When Ca₄TiSn₃Si₄O₂₀ [P1̄, no. 2] is calculated with DFT-r2SCAN, the Pugh's ratio B/G is 2.06, the longitudinal wave velocity is 6.98 km s⁻¹, the sound velocity vT (shear mode) is 3.79 km s⁻¹, the average speed of sound is 4.23 km s⁻¹, the Debye temperature is 549 K and the lower limit of lattice thermal conductivity is 1.5 W/m-K. When Pt₈B₂P [C2/m, no. 12] is calculated with DFT-r2SCAN, the C44 is 48.8 GPa, the C55 is 108 GPa, the C66 is 95.3 GPa, the C15 is -22.3 GPa, the C25 is 70.4 GPa and the C35 is 0.1 GPa.